First-principles data

Calculations on CsCl-type RuSi in Pm-3m with PBE yield a longitudinal sound velocity vl (polycrystalline) of 6.807 km/s, an isotropic aggregate VS of 3.501 km/s and a Debye temperature from elastic constants of 500.8 K. Calculations on ordered In0.5Al0.5P in No. 115 (uniaxial strain ε = -1% along [110]) with PET-OMAD-S+D3(BJ) (machine-learned potential) (remark: without LO-TO splitting) yield an ω_max(Γ) of 428 cm-1. Calculations on Ta2Nb2C2TeS in Pmm2 (+2% uniaxial strain along [010]) with PBE yield a density of states within about 0.2 eV of the Fermi energy of 0.314 states/eV per atom, a strain energy per atom of 4.623 meV atom⁻¹ and a longitudinal stress in uniaxial tension (+) or compression (−) of 5.392 GPa. With PBEsol, we obtain for hafnium oxysulfide in No. 198 ((001) in-plane biaxial strain of +1.5%) a direction-averaged hole mass mh (harmonic mean) of 0.600 m0, a strain energy per atom of 4.655 meV atom⁻¹ and an average in-plane normal stress (+ tensile, − compressive) of 3.444 GPa.